Crystal, Symmetry, System, Method, Result
Ba2AgSbO6, I4/m, -1.2% strain applied along the [001] axis, SCAN0, calculated VBM–CBM gap 2.9 eV
Sc3HfCd4, P4/mmm, -, optPBE-vdW, D(E) averaged from about 0.2 eV below to about 0.2 eV above E_F 1.095 states/eV per atom